{"compound": "aqueous Si-Br scission on post-halogen-etch Si (Si(SiH3)3-Br cluster) with F⁻ as the attacking species", "system": "microsolvated by 4 extra waters, 1 mol/L etchant, associative route", "method": "LC-ωPBE-D3(BJ)/SMD//B3LYP-D4", "remark": "this method missed its lab check; the change with temperature is unreliable; rough, as its top isn't a saddle", "log10 of the per-bond transition state theory rate in s⁻¹ at 80 °C in 1 M etchant": 7.6}
{"compound": "OH⁻-induced splitting of SiF3-OSiF3 (SiO2 model cluster) at its Si–O bond under aqueous conditions", "system": "microsolvated by 3 extra waters, 1 mol/L etchant, associative route", "method": "PBE0-D3(BJ)/SMD//B3LYP-D4", "remark": "this method missed its lab check; the change with temperature is unreliable", "log10 of the per-bond transition state theory rate in s⁻¹ at 80 °C in 1 M etchant": 5.7}